First-principles data

DFT-r2SCAN run on Mo in Im-3m, cleavage through a sheet of Ru on Mo sites in the (100) plane, 2.52 Ru per nm² or 1 per 4 primitive cells of the plane, neutral cell, cut between atomic planes 1.58 Å apart, with Ru on the relaxed surface after cleaving (remark: r2SCAN probably overstates the clean faces' magnetism) finished: work function (of the face with Ru) = 3.83 eV
rev-vdW-DF2 run on clean titanium (0001) surface, ordered monolayer of the phosphonic acid C4H11O3P (R-PO(OH)2 → RPO3H* + ½ H2, R = butyl), molecular coverage 3.37 nm⁻², 1 per periodic cell (remark: this kind of calculation missed its lab check; r2SCAN+rVV10's magnetism here may be an artefact; such tilts were far too large; a packing that reacted further is lower, so the layer may not last; without spin, though the layer may be magnetic) finished: tilt of the tails from the surface normal = 51 degrees
HISS + one-dimensional multiphonon theory with HSE06 coupling run on monoclinic zirconium dioxide in P21/c, No. 14, Pt substitutional on Zr, net magnetization 0 μB (q = 0), 1 μB (q = -1) (remark: one charge is never the lowest (negative U); the host also self-traps holes; other routes probably dominate; depends on where the coupling is taken; such values missed their lab check badly, and real capture can be far faster) finished: direct multiphonon capture cross-section at 300 K (hole capture at charge -1) = 1.6e-22 cm²
LAK on r2SCAN geometries run on amorphous mixed oxide of indium, gallium and zinc in the atomic proportions 2:3:1, In atom (bonded to 5 O; 3.08 Å from the defect) at an O vacancy holding one H (charge -1; as H on metal; the missing O was bonded to 2 In and 2 Ga; nearest metals Ga at 1.8 Å, In at 2.4 Å, Ga at 2.5 Å, In at 3.1 Å and In at 3.3 Å) (remark: such values missed their lab check, which had only other elements; a learned potential made the glass; it may ionize in a larger cell; metals trap two of the electrons, and in HSE06 such forms are almost never as stable as charge +1) finished: quadrupole coupling C_Q of ¹¹⁵In = 324 MHz
HISS run on interstitial H near the Ge(001)/Al2O3 interface, 0.5 Å into the amorphous Al2O3 from interface 2, the lower (001) face of Ge against Al2O3, bonded to 1 O at charge +1, bonded to 1 O at charge -1, Fermi level at the VBM of Ge, against H2 molecules (remark: one site in one model; the H stays a proton, with its electrons on the stack's own atoms; not converged with the cell's size; not checked against measurements) finished: formation energy (charge -1) = 0.79 eV
HSE06 on r2SCAN geometries run on amorphous mixed oxide of indium, gallium and zinc in the atomic proportions 2:1:3, O atom (bonded to 1 In, 1 Ga and 2 Zn; 3.02 Å from the defect) at an O vacancy (charge +2; the missing O was bonded to 2 In and 1 Zn; nearest metals In at 2.3 Å, In at 2.5 Å, Zn at 2.8 Å, Ga at 2.9 Å and Ga at 3.0 Å) (remark: such values missed their lab check; a learned potential made the glass) finished: quadrupole coupling C_Q of ¹⁷O = 1.74 MHz
HSE06-D3(BJ)//r2SCAN+rVV10 run on hydroxylated α-Al2O3(0001), with 15.3 bridging OH per nm², reaction O-H* + Ti(C5Me5)(OMe)3 → O-Ti(C5Me5)(OMe)2* + MeOH (first ligand exchange), 1.37 nm² cell finished: theoretical gap of the thin slab with its surface states (before the step) = 5.60 eV, highest occupied level of the slab (before the step, relative to vacuum) = -6.36 eV, lowest unoccupied level of the slab (before the step, relative to vacuum) = -0.76 eV, theoretical gap of the thin slab with its surface states (at the transition state) = 3.69 eV
harmonic transition-state theory on r2SCAN+rVV10//rev-vdW-DF2 run on H abstraction from adsorbed AlH2Cp, giving adsorbed AlHCp and adsorbed H, on Al/Ir-terminated IrAl(110) (remark: the same calculation in rev-vdW-DF2 missed its lab check on barriers; an adsorbate's ring lies on the surface, and has nearly left its metal; the saddle has no imaginary mode on a rigid slab) finished: log10 of the backward rate constant in s⁻¹ (300 °C, per site at unit coverages) = 10.7
r2SCAN with semicore states run on amorphous mixed oxide of indium, gallium and zinc in the atomic proportions 4:1:1, In atom (bonded to 5 O at 2.00 to 2.25 Å), quenched structure 5, no defects (remark: such values missed their lab check, which had only other elements; a learned potential made the glass; the sign means little, as η is near 1) finished: quadrupole coupling C_Q of ¹¹⁵In = -312 MHz
DFT-r2SCAN run on interstitial O near the interface of amorphous HfO2 on amorphous In3GaZn2O8, 0.3 Å into the amorphous In3GaZn2O8 from interface 2, bonded to 1 Hf + 1 In + 1 O at charge 0, bonded to 2 Hf + 1 In at charge -2 (remark: one site in one model; a metastable level in HSE06; the glass itself may hold the carrier; not converged with the cell's size; its depth differs with its charge; the same calculation in HSE06 missed its lab check) finished: transition level above valence band of amorphous In3GaZn2O8 (-1/-2) = 0.64 eV
ωB97M-V/SMD//B3LYP-D4 run on the aqueous cleavage of the In-O bond of In(OH)2(H2O)-OSi(OH)3 (a cluster model of a silicate of In) by HF2⁻, 3 further explicit waters, etchant at 1 mol/L, an alternative to the lowest path found, a path on which the metal first binds the new group (remark: this method missed its lab check; the metal has fewer neighbors than in many solids, so may react far more easily than its film; the metal may hold too few waters; ωB97M-V's barriers on metals are below measured ones; forms with a further bridge, which can be much lower, were left out) finished: Gibbs energy barrier at 25 °C (largest rise from the reactants or any minimum reached first) = 41.2 kJ/mol
DFT-HSE06 run on near-interfacial V_Ge center in a GeO2-on-Ge(001) stack, 3.5 Å into the Ge from interface 1, at a site bonded to 4 Ge (remark: one site in one model; one charge is only metastable; not converged with the cell's size; this method missed its lab check) finished: vertical level above valence band of Ge (charge -2 to -3) = 0.91 eV, relaxation energy after the vertical transition (charge -2 to -3) = 0.12 eV, vertical level above valence band of Ge (charge -3 to -2) = 0.68 eV, relaxation energy after the vertical transition (charge -3 to -2) = 0.10 eV, mass-weighted displacement ΔQ between the charge states (-2/-3) = 2.8 amu^½ Å
DFT-r2SCAN run on 4H-SiC in P63mc, C on Si's site next to P on Si's site, on the quasi-cubic site of Si and the quasi-cubic site of Si, net spin 0 μB at charge +1 and 1 μB at charge 0 (remark: one charge is never the lowest (negative U); from an extrapolated curve; such values missed their lab check) finished: relaxation energy (charge 0, from the geometry of charge +1) = 0.99 eV, Huang Rhys factor (charge 0, from the geometry of charge +1) = 21
ωB97M-V/SMD//B3LYP-D4 run on second transition structure for Mo-N bond cleavage by H3PO4 in aqueous solution, MoO2(OH)-NHMoO2OH cluster for the oxidised surface of a nitride of Mo, 3 further explicit waters, etchant at 1 mol/L, a path on which the metal first binds the new group; at this point: H transfer finished: Mo-N Wiberg bond order (bond to the leaving group) = 0.41, intrinsic atomic orbital charge on the central Mo = 1.86 e, intrinsic atomic orbital charge on the leaving N = -0.94 e
HSE06 ΔSCF on r2SCAN geometries run on amorphous In-Ga-O with In:Ga = 2:1, In atom (with a share of the trapped electrons; neighbours O at 2.07, 2.12 and 2.22 Å; nearest metal In at 2.86 Å; 3.28 Å from the defect) at interstitial H (charge -1; as a hydroxyl; nearest metals In at 2.6 Å, In at 2.6 Å, In at 2.8 Å, In at 2.9 Å and In at 3.3 Å) (remark: not checked against measurements; a learned potential made the glass; metals trap two of the electrons, and in HSE06 such forms are almost never as stable as charge +1; without the cell's charged background, about 0.2 eV higher per unit of positive charge) finished: core-level In 3d binding-energy shift (relative to its element's mean in the defect-free film) = -0.58 eV
harmonic transition-state theory on r2SCAN+rVV10//rev-vdW-DF2 run on elementary step Si2Cl6* → SiCl2SiCl3* + Cl* on CoSi2(111) (Si termination) with 1,4-diisopropyl-1,4-diazabutadiene pre-adsorbed at 0.7 per nm², 1.49 nm² cell, iPr-dad: 1,4-diisopropyl-1,4-diazabutadiene (remark: the same calculation in rev-vdW-DF2 missed its lab check on clean surfaces' barriers; may be too fast, as any rise to the separated fragments isn't counted) finished: log10 of the forward rate constant in s⁻¹ (200 °C) = 1.2, log10 of the forward rate constant in s⁻¹ (300 °C) = 3.1, log10 of the forward rate constant in s⁻¹ (400 °C) = 4.4, log10 of the reaction probability per collision from the gas (300 °C, if the layer doesn't block it) = -8.1
DD-PBE0 on HSE06 geometries run on ordered Hf0.5Zr0.5O2 in Pc, No. 7, Mn substitutional on Hf, polar orthorhombic phase, Hf and Zr in alternate (001) planes, charge -2, spin 5/2, about C1 symmetry, nucleus: O with 2 Zr at 1.97 to 2.07 Å and 1 Mn at 2.21 Å, 2.21 Å from the atom with the most spin, mean of 2 alike (remark: the sign means little, as η is near 1) finished: quadrupole coupling eQVzz/h of ¹⁷O = 1.15 MHz
RPBE//rev-vdW-DF2 run on CH3CH2I(ads) → CH2CH2I(ads) + H(ads) on Ru(0001) with 2.9 nm⁻² of preadsorbed trimethylenemethane, 1.02 nm² cell, tmm: trimethylenemethane (remark: it binds differently on the clean surface; the clean surface's value is doubtful; further bonds break past the saddle) finished: energy of the transition state less that on the clean surface, both relative to the gas = 2.76 eV
DFT-HSE06 run on interstitial F in a stack of amorphous HfO2 between TiN(001) electrodes, 9.1 Å from the electrode's outer plane at interface 2, in the amorphous HfO2, 8.6×10¹³ per cm² (remark: one site in one model; the defect moves or rebonds away from this site; includes a wider rearrangement of the stack; only one void was searched; not checked against measurements) finished: formation energy at the electrode's Fermi level (against F2 molecules) = -4.22 eV
DFT-r2SCAN run on zinc-blende indium(III) phosphide in F-43m, No. 216, Rh substitutional on In, net magnetization 0 μB (q = +2), 1 μB (q = +1) (remark: from an extrapolated curve; such barriers missed their lab check, and real ones can be far lower) finished: classical capture barrier from the configuration-coordinate curves (electron capture at charge +2) = 1.03 eV
r2SCAN+rVV10//rev-vdW-DF2 run on SiHCl2 adsorbed on Si-terminated tetragonal MoSi2(112) precovered with 6.5 Br per nm², 1.24 nm² cell (remark: the same calculation in rev-vdW-DF2 missed its lab check on clean surfaces; the surface itself rearranges; the layer rearranges into a higher form than its reference, and a lower one may exist; an adsorbed state may be short-lived; the layer has a lower arrangement that the search missed) finished: change in adsorption energy from the clean surface (positive if weaker) = 0.86 eV
r2SCAN molecular dynamics run on monoclinic HfO2(-111), OH-terminated with 2.3 terminal and 2.3 bridging groups per nm², to which 6.1 HF per nm² were added, recoil ejection of H2O from the surface, H2O given 0.8847 eV along the outward surface normal as one unit, without covalent bonds to the substrate, O the outermost atom, 1.31 nm² cell, T = 0 K, one MD run (remark: may be off, as the trajectory didn't conserve energy well) finished: gain in potential energy (at 17.8 fs) = 0.16 eV, gain in potential energy (at 37.3 fs) = 0.36 eV, gain in potential energy (at 61.3 fs) = 0.53 eV, gain in potential energy (at 91.3 fs) = 0.61 eV
HSE06 ΔSCF on r2SCAN geometries run on bixbyite In2O3 in Ia-3, Ga on In's site next to Ti on In's site, charge +1, on the In site with 6 O at 2.13 to 2.23 Å, atom: Ti with 6 O at 1.86 to 2.17 Å, part of the defect (remark: such values missed their lab check, which had only other elements) finished: core-level Ti 2p binding-energy shift (relative to Ti on In's site at charge +1) = -0.18 eV
r2SCAN+rVV10 run on hydroxylated rutile SnO2(110) with 4.7 on-top OH and 4.7 bridging OH per square nanometre, reaction O-SnMe3* + H2O → O-SnMe2(OH)* + CH4 (co-reactant's ligand exchange; following O-H* + SnMe4 → O-SnMe3* + CH4; the grafted Sn is bonded to one O of the surface), surface supercell of 1.29 nm² (remark: other bonds change too; sensitive to the slab's thickness) finished: zero-point correction to the activation barrier (from the adsorbed state) = -0.16 eV, zero-point correction to the transition-state energy (relative to the separated reactants) = -0.05 eV, zero-point correction to the reaction energy (from the separated reactants to the separated products) = 0.01 eV